Simulation summary

r2SCAN+D4 gives an ultrathin sheet of Al₅InTeSe₃S₂ (remark: doubtful: the cell and its end members may not have kept one structure) an energy of mixing from In6TeSe3S2 and Al6TeSe3S2 as such sheets of -0.526 meV/atom.